First-principles data

isolated Pt adatom on Cu(100) under 3% biaxial tensile strain; r2SCAN+rVV10 (remark: this method missed its lab check on metal adatoms); adsorption energy relative to the free atom (negative = bound): -5.502 eV
single Mg atom adsorbed on monolayer hexagonal BN; r2SCAN+rVV10 (remark: this method missed its lab check on metal adatoms); adsorption energy relative to the free atom (negative = bound): -0.140 eV